HSE06 gives a W–La defect pair (W_Hf–La_Hf) in monoclinic hafnium oxide (remark: shallow levels aren't counted) a highest stable charge state of 2 e.
HSE06 predicts that a Ge–F defect pair (Ge_Si–F_C) in 4H-silicon carbide (remark: shallow levels aren't counted) has a highest stable charge state of 3 e and a most negative stable charge state of -1 e.
HSE06 predicts that C on N's site next to S on N's site in wurtzite GaN (P63mc) (remark: shallow levels aren't counted) has a highest stable charge state of 1 e and a most negative stable charge state of 0 e.